First-principles data

| formula | system | theory | principal value of the isotropic elastic dipole tensor, P, for q = +1 and E_F = E_VBM (positive = expansive) [eV] |
|---|---|---|---|
| ZB gallium arsenide | As antisite on the Ga site (AsGa), ground-state structure at each charge state q | HSE06 | 3.7 |